rev-vdW-DF2 predicts that ordered TiS1.5Te0.25Se0.25 (P1, #1) has a mean atomic volume of 20 Å3/atom.
HSE06 hybrid DFT gives SiC2N4 (Pn-3m) (+2.4% biaxial strain in the (111) plane) a mean atomic volume of 20 Å3/atom.